Cu₂TiW (P4/mmm, tetragonal); revPBE; DOS near EF (about ±0.2 eV): 1.027 states/eV per atom; avg. Fermi velocity vF: 3.351 10⁵ m/s